{"formula": "Rh6Cu3Sn2Si", "sg": "Immm", "xc": "GGA-PBEsol", "bulk modulus [GPa]": 217}
{"formula": "VW3", "sg": "P4/mmm", "xc": "GGA-PBEsol", "bulk modulus [GPa]": 296}
{"formula": "Mg3Y3RhSi2", "sg": "P-62m", "xc": "GGA-PBEsol", "bulk modulus [GPa]": 80}
{"formula": "Hg5S2SeTe2", "sg": "I-4m2", "xc": "GGA-PBEsol", "bulk modulus [GPa]": 50}
{"formula": "TiIrCoAl", "sg": "F-43m", "xc": "PET-OMat-S (machine-learned potential)", "bulk modulus [GPa]": 193}
{"formula": "CuAg3", "sg": "Pm-3m", "xc": "PET-OMAD-S (machine-learned potential)", "bulk modulus [GPa]": 124}
{"formula": "HfTiNbSn", "sg": "P4mm", "xc": "MACE-MPA-0 (machine-learned potential)", "bulk modulus [GPa]": 124}
{"formula": "Zr2TiRh", "sg": "P4/mmm", "xc": "MACE-MPA-0 (machine-learned potential)", "bulk modulus [GPa]": 131}
{"formula": "VTaAl6", "sg": "P4/mmm", "xc": "PET-MAD-S 1.6 (machine-learned potential)", "bulk modulus [GPa]": 130}
{"formula": "CGe8Si3", "sg": "P3m1", "xc": "HSE", "bulk modulus [GPa]": 86}
{"formula": "GaAl3N3P", "sg": "Amm2", "xc": "GGA-PBEsol", "bulk modulus [GPa]": 150}
{"formula": "CuAgBi", "sg": "P63mc", "xc": "GGA-PBEsol", "bulk modulus [GPa]": 72}
{"formula": "half-Heusler ScPtSb", "xc": "r²SCAN", "bulk modulus [GPa]": 124}
{"formula": "BaCu2GeSe4", "sg": "I222", "xc": "rev-vdW-DF2", "bulk modulus [GPa]": 31}
{"formula": "CaEr2S3", "sg": "P-3m1", "xc": "PET-OMat-S (machine-learned potential)", "bulk modulus [GPa]": 80}
{"formula": "NiPd2Pt3Sb6", "sg": "R-3", "xc": "MACE-MPA-0 (machine-learned potential)", "bulk modulus [GPa]": 111}